Calculations on PdSbTe (P213) (r2SCAN structure) with PBEsol + Boltzmann transport with a constant mean free path (remark: not checked against measurements) yield a three-axis-averaged transverse orbital Δρ/ρ(0) at Bℓ = 100 T nm (ℓ the mean free path) of 1.4 %, a three-axis-averaged transverse orbital Δρ/ρ(0) at Bℓ = 1000 T nm (ℓ the mean free path) of 48 %, an orbital LMR at B × MFP = 100 T nm (mean of three axes) of 0.83 % and an orbital LMR at B × MFP = 1000 T nm (mean of three axes) of 31 %.

With harmonic transition-state theory on optB88-vdW//rev-vdW-DF2, we obtain for the reaction CH3NHCH2* → CH3NHCH* + H* on Ru(0001) (remark: the same calculation in rev-vdW-DF2 missed its lab check on barriers) a log10 of the forward rate constant in s⁻¹ at 200 °C of 10.0, a log10 of the forward rate constant in s⁻¹ at 300 °C of 10.6, a log10 of the forward rate constant in s⁻¹ at 400 °C of 11.0 and a log10 k$_b$ (s⁻¹ per site, unit coverages) at 300 °C of 8.0.